Calculated properties

| crystal | symmetry | system | theory | calculated band gap [eV] |
|---|---|---|---|---|
| Pt4Au | R-3m | - | DFT (LDA) | 0.0 |
| CuV | #11 | - | optPBE-vdW | 0.0 |
| delafossite InCuO2 | - | +1% [0001] uniaxial strain | r2SCANh | 1.4 |
| Co2TaMg | #123 | ε_biax = +1.6% in the (001) plane | DFT-r2SCAN | 0.0 |